| Compound | Space group | Case | Theory | Remark | Result |
|---|---|---|---|---|---|
| Bi3SbPO4Cl | Cm, No. 8 | +1.2% biaxial strain in the (001) plane | DFT-PBE | - | calculated direct band gap 1.085 eV |
| Ta3VO10 (tantalum vanadium oxide) | Pm, No. 6 | +1.5% biaxial strain in the (100) plane | PET-MAD-S 1.6 (machine-learned potential) | - | wavenumber of the lowest-lying optical phonon at the Brillouin zone centre (negative if imaginary) -191.3 cm^-1 |
| GaBNAs | P-6m2, No. 187 | - | PBE+D3(BJ) | without LO-TO splitting | highest phonon wavenumber at q = 0 (without LO–TO splitting) 911 cm^-1 |
| MgZnZr4O10 (magnesium zinc zirconium oxide) | Amm2, No. 38 | - | SevenNet-0 (machine-learned potential) | - | Voigt–Reuss–Hill shear modulus 49.25 GPa; VRH-averaged elastic modulus E 132.4 GPa; Poisson's ratio (Hill) 0.344; longitudinal sound velocity vl (polycrystalline) 6.743 km s⁻¹; vt (polycrystal) 3.288 km s⁻¹; θD^el 456.3 K |